With PW91, we obtain for In2O7Si2(110) [#12] (10.4 Å film) an ionization energy of 7.26 eV.